{"compound": "diamond cubic Si", "space_group": "Fd-3m", "system": "Bi on Si's site next to interstitial C, net spin 0 μB at charge +1 and 1 μB at charge 0, in a metastable form at charge 0", "method": "HISS", "remark": "other motions may carry the capture; such barriers missed their lab check, and real ones can be far lower", "Marcus capture barrier (electron capture at charge +1) [eV]": 0.30}